Calculated properties

DD-RSH-CAM with spin-orbit coupling run on chalcopyrite-type CuPN2 finished: calculated bandgap = 4.12 eV
GGA-PBE run on Pb2BaF6 (P-3m1) finished: V/N = 21.1 Å³ per atom
r2SCAN meta-GGA run on Sr2Ru3O10H (Cm) finished: formation enthalpy = -1.68 eV per atom
r2SCAN meta-GGA run on Mn2NBr (I-42d) finished: V/N = 18.4 Å³ per atom